Computed values

formula & space group & theory & electron effective mass [m_0] \\
\hline
MoMnS4 & No. 187 & r2SCAN+rVV10 & 1.80 \\